We ran r2SCAN on perovskite CuF$_{3}$K (space group No. 140) (at a temperature of 300 K) and found that its median heat-carrier MFP is 4.1 nm, its median group speed of heat-conducting phonon modes is 2.5 km s⁻¹ and its τ$_{median}$ of heat-conducting phonons is 1.5 ps.

We ran r2SCAN+rVV10 on RhTeCl (space group C2/m) (at 300 K) and found that its median heat-carrier MFP is 38 nm, its median group speed of heat-conducting phonon modes is 2.0 km s⁻¹ and its τ$_{median}$ of heat-conducting phonons is 17 ps.

When Ba$_{4}$CoNbO$_{8}$ (space group No. 65) (at a temperature of 300 K) is calculated with r2SCAN+U, the median heat-carrier MFP is 50 nm, the median group speed of heat-conducting phonon modes is 2.5 km s⁻¹ and the τ$_{median}$ of heat-conducting phonons is 18 ps.

When ordered CdTe$_{0.25}$S$_{0.75}$ (space group No. 160) (at a temperature of 300 K) is calculated with r2SCAN+rVV10, the median heat-carrier MFP is 35 nm, the median group speed of heat-conducting phonon modes is 1.6 km s⁻¹ and the τ$_{median}$ of heat-conducting phonons is 23 ps.

We ran r2SCAN on Ca2InNbO6 (space group P21/c) (at 600 K) and found that its median heat-carrier MFP is 16 nm, its median group speed of heat-conducting phonon modes is 3.5 km s⁻¹ and its τ$_{median}$ of heat-conducting phonons is 3.2 ps.

When P$_{3}$Zn (space group No. 59) (at a temperature of 300 K) is calculated with r2SCAN, the median heat-carrier MFP is 91 nm, the median group speed of heat-conducting phonon modes is 3.4 km s⁻¹ and the τ$_{median}$ of heat-conducting phonons is 26 ps.

When BeF$_{6}$LuRb (space group No. 11) (at a temperature of 600 K) is calculated with r2SCAN, the median heat-carrier MFP is 9.9 nm, the median group speed of heat-conducting phonon modes is 2.3 km s⁻¹ and the τ$_{median}$ of heat-conducting phonons is 3.7 ps.

We ran r2SCAN on F₇SmSn (space group P2₁/c) (at 300 K) and found that its median heat-carrier MFP is 23 nm, its median group speed of heat-conducting phonon modes is 2.7 km s⁻¹ and its τ$_{median}$ of heat-conducting phonons is 8.5 ps.

We ran r2SCAN on Pd2In2O7 (space group Fd-3m) (at 600 K) and found that its median heat-carrier MFP is 67 nm, its median group speed of heat-conducting phonon modes is 3.5 km s⁻¹ and its τ$_{median}$ of heat-conducting phonons is 12 ps.

When BaFTe$_{2}$Y (space group No. 123) (at a temperature of 300 K) is calculated with r2SCAN+rVV10, the median heat-carrier MFP is 8.6 nm, the median group speed of heat-conducting phonon modes is 3.5 km s⁻¹ and the τ$_{median}$ of heat-conducting phonons is 2.2 ps.

When LaOPZn (space group No. 166) (at a temperature of 600 K) is calculated with r2SCAN, the median heat-carrier MFP is 39 nm, the median group speed of heat-conducting phonon modes is 2.8 km s⁻¹ and the τ$_{median}$ of heat-conducting phonons is 12 ps.

We ran r2SCAN+U on Mg$_{14}$MnO$_{16}$Zn (space group No. 47) (at a temperature of 600 K) and found that its median heat-carrier MFP is 88 nm, its median group speed of heat-conducting phonon modes is 5.8 km s⁻¹ and its τ$_{median}$ of heat-conducting phonons is 17 ps.